Calculated properties

Al8As7Sb (Pm), +1.2% uniaxial strain along [010] / LDA / calculated E_gap: 1.18 eV